Calculated properties

At the r2SCAN level, Al3LaMg4 (P4/mmm) shows an a-axis lattice constant of 4.599 angstrom, a unit cell dimension c of 9.122 angstrom, a mass density of 2.729 g/cm^3, a nearest-neighbor distance averaged over all atoms of 2.817 angstrom, a d_min(Al–first shell) of 2.480 angstrom and a maximum first-shell Al–neighbour separation r_max of 2.819 angstrom.
At the OFR2 level, MoNiTi2 (Fm-3m) shows an E_form of -0.29 eV/atom.